Computed values

formula; symmetry; theory; remark; theoretical extent of unoccupied surface states into the band gap [eV]; theoretical energy by which filled surface states extend into the bandgap [eV]; theoretical combined extension of occupied and unoccupied surface states into the gap [eV]
InMg4SbTe4; Cm; a search for surface states (r²SCAN); may differ on a face or cut of like energy; 0.00; 0.04; 0.04
Nd3AsSe3; I4132; a search for surface states (r²SCAN+rVV10); 4f levels left out; 0.00; 0.09; 0.09
CdAg2O4; I41/amd; a search for surface states (r²SCAN); -; 0.00; 0.20; 0.20
SrMg2As2; Pnma; a search for surface states (r²SCAN); may differ on a face or cut of like energy; 0.10; 0.09; 0.19
Ba2As2O7 (barium pyroarsenate); P-1; a search for surface states (r²SCAN); -; 0.01; 0.21; 0.23